First-principles data

Within r2SCAN meta-GGA, Cu substituted on the Sc site at the Al3Sc (L1₂) Σ3 (112)[1-10] symmetric tilt boundary (0.61 solute atoms/nm²) is found to have a nearest-neighbor Cu-Al distance (shortest) of 2.65 angstrom, a nearest-neighbor Cu-Sc distance (shortest) of 2.92 angstrom, a copper solute charge by Bader partitioning of -0.90 e and a solute-induced expansion normal to the boundary (relative to the clean boundary) of -0.01 angstrom.